With r2SCAN ΔSCF on r2SCAN+rVV10 geometries, we obtain for a surface Mo atom (bonded to 10 Mo, and to O of the adsorbate; 0.1 Å above the adsorbate-free surface's top heavy atom; one of 2 alike) beside intact adsorbed SiPh(OMe)3 on bare (110)-oriented molybdenum surface (adsorbed at a surface density of 0.65 × 10¹⁴ per cm²) (remark: its lab check passed, but had no case like this) a Mo 3d5/2 core-level binding energy relative to EF (calibrated against one experimental peak) of 227.83 eV, a XPS chemical shift of Mo 3d5/2 from the substrate component of -0.07 eV, a Mo 3d5/2 initial-state shift vs. the substrate line of 0.08 eV and a ΔBE_final(Mo 3d5/2) vs. substrate peak of -0.15 eV.
With DD-r2SCAN + one-dimensional multiphonon theory with HSE06 coupling, we obtain for a H_i-Sn_Zn pair in ZnO (spin-polarized, total moment 1 μB at charge state +2 and 0 μB at charge state +1) (remark: one charge is never the lowest (negative U); the pair isn't bound at some charges; from an extrapolated curve; such values missed their lab check badly, and real capture can be far faster) a direct NMP electron capture cross section, 300 K, charge state +2 of 2.4e-16 cm².
With r2SCAN+rVV10 on rev-vdW-DF2 geometries, we obtain for an ordered monolayer of the sulfonic acid C12H26O3S (R-SO3H → RSO3* + H*, R = dodecyl, H* on a surface anion) on bare GaN(10-10) (remark: not checked against measurements; a small difference, which magnifies errors) a reaction energy per additional molecule as coverage goes from 2.43 to 3.04 nm⁻² (negative if favourable) of -5.2 eV and a reaction energy per additional molecule as coverage goes from 3.04 to 4.06 nm⁻² (negative if favourable) of -3.8 eV.
With HSE06-D3(BJ)//r2SCAN+rVV10, we obtain for the reaction Y* + 3 F* + 2 CH3OH(g) → Y vacancy + YF(OCH3)2(g) + 2 HF(g) at a top Y atom (originally bonded to 8 F) on (010) surface of YF3 (1.66 nm² slab cell) (remark: r2SCAN+rVV10 missed its lab check on which materials etch) a ΔE_rxn per atom removed (overall reaction) of 7.05 eV.
With r2SCAN on r2SCAN+rVV10 geometries, we obtain for a surface Al atom (bonded to F, H and 4 O; 1.8 Å below the adsorbate-free surface's top heavy atom) beside intact adsorbed SiHMe3 on amorphous Al2O3 with a surface fluorine density of 7.2 nm⁻² (adsorbed at a surface density of 0.90 × 10¹⁴ per cm²) (remark: one small patch, and a learned potential made the glass; the surface is metastable, as it has a lower form) a Bader charge on Al in the ground state of 2.51 e and a Bader charge of Al with the core hole (hole charge included) of 2.90 e.
With r2SCAN ΔSCF, we obtain for an O atom (of a hydroxyl; neighbours Zn at 1.93 Å (which has 4 O), In at 2.27 Å (7 O), Zn at 2.36 Å (5 O); H at 0.986 Å; 0.99 Å from the defect) at interstitial H (charge -1; as a hydroxyl; nearest metals Zn at 2.2 Å, Zn at 2.4 Å, Zn at 2.5 Å, In at 2.7 Å and In at 2.7 Å) in a-InZnO (In:Zn = 1:2) (remark: a learned potential made the glass; metals trap two of the electrons, and in HSE06 such forms are almost never as stable as charge +1; includes a lasting rearrangement of the glass; without the cell's charged background, about 0.2 eV higher per unit of positive charge) an O 1s binding energy relative to the average for oxygen in the defect-free film of 0.70 eV.
Calculations on an O atom (bonded to 4 Zn; 3.15 Å from the defect) at interstitial H (charge +1; as a hydroxyl; nearest metals Zn at 2.3 Å, Zn at 2.4 Å, Zn at 2.5 Å, Zn at 2.6 Å and In at 2.8 Å) in amorphous In-Ga-Zn oxide (In:Ga:Zn = 1:3:6) with LAK on r2SCAN geometries (remark: such values missed their lab check; a learned potential made the glass; includes a lasting rearrangement of the glass) yield a ¹⁷O NMR quadrupolar coupling parameter C_Q of -1.80 MHz.
With HSE06 hybrid DFT, we obtain for a C vacancy near the interface of nitrided SiO2 on the polar faces of 4H-SiC (5.8 Å into the 4H-SiC from interface 2, the C face, (000-1), of 4H-SiC against nitrided SiO2, at a site bonded to 4 Si) (remark: one site in one model; this method missed its lab check) an E(+2/+1) − EV in terms of the 4H-SiC valence band edge of 1.54 eV, a thermodynamic charge-transition level ε(+2/+1) below the conduction-band minimum of 4H-SiC of 1.59 eV, a (+2/+1) charge transition level above the VBM of amorphous SiO2 of 3.88 eV, an EC − Et (+2/+1, a-SiO2) of 3.59 eV, an E(+1/0) − EV in terms of the 4H-SiC valence band edge of 1.65 eV and a thermodynamic charge-transition level ε(+1/0) below the conduction-band minimum of 4H-SiC of 1.49 eV.